Task: estimate the r²SCAN+rVV10 result for initially bare amorphous Al2O3, after replacing 14.4 O per nm² by S (1.11 nm² cell) (remark: a rebuilt layer, which a real surface needn't reach; one patch of a glass that a learned potential made; the slab may be too thin).
Answer: shift of the vacuum level from the unmodified surface, relative to the potential deep in the slab 1.15 eV